## ordered Sc0.4Ga0.2Al0.4N in Imm2, #44
DFT (LDA) results
remark: doubtful: it includes the strain energy of another functional's geometry
ΔEf: -1.76 eV/atom

## Mg6SiGe2 in Immm
LAK results
remark: doubtful: it includes the strain energy of another functional's geometry
ΔEf: -0.20 eV/atom

## ordered Cd0.5Hg0.25Zn0.25S in P3m1, #156
MACE-MPA-0 (machine-learned potential) results
ΔEf: -0.54 eV/atom

## Al3Ga2InAs4P2 in P1, #1
DFT-PBEsol results
ΔEf: -0.38 eV/atom

## CeTh2O6 in Immm, #71
r2SCAN+D4 results
ΔEf: -4.08 eV/atom

## InAu in P4/mmm, #123
DFT-PBE results
ΔEf: -0.13 eV/atom
experimental value: InAu (phase not stated): formation enthalpy = -10.8 kcal/mol (298.15 K)

## YSc2N3 in I4/mmm
PET-OMAD-S+D3(BJ) (machine-learned potential) results
ΔEf: -2.10 eV/atom

## ordered W0.5Mo0.5O3 in Amm2, #38, two-dimensional (2D) nanosheet, 1 layer
DFT (LDA) results
remark: doubtful: it includes the strain energy of another functional's geometry
ΔEf: -2.29 eV/atom

## CsCl-type PbLi
PBE+D3 results
remark: doubtful: it includes the strain energy of another functional's geometry
ΔEf: -0.31 eV/atom
experimental value: formation enthalpy = -61.2 kJ/mol (β-brass type, 298 K)

## Co3Ti3GeSi2 in P-62m, #189
optB86b-vdW results
remark: doubtful: it includes the strain energy of another functional's geometry
ΔEf: -0.72 eV/atom

## wurtzite boron monophosphide
AM05 results
remark: doubtful: it includes the strain energy of another functional's geometry
ΔEf: -0.44 eV/atom
experimental value: BP (cubic, F-43m): formation enthalpy = -29 kcal/mol (295 K, from violet phosphorus)

## Mg2CdZn3O6 in Cm
PBE+D3 results
ΔEf: -1.91 eV/atom

## Tl3SiF7 in P4/mbm, #127
DFT (LDA) results
remark: doubtful: it includes the strain energy of another functional's geometry
ΔEf: -2.56 eV/atom

## CuRbTe in P4/nmm, #129
DFT-PBE results
ΔEf: -0.47 eV/atom

## chalcopyrite CuGaSe2 in I-42d
SCAN results
remark: doubtful: it includes the strain energy of another functional's geometry
ΔEf: -0.52 eV/atom
experimental value: formation enthalpy = -316.6 kJ/mol

## K12C2TeSe in P2/m
DFT (r2SCAN) results
remark: doubtful: it includes the strain energy of another functional's geometry
ΔEf: 0.17 eV/atom